{"formula": "Zn3HgS4", "sg": "Pm, #6", "case": "+1% (010) biaxial strain", "xc": "PBEsol", "volume [Å³ per atom]": 20.8}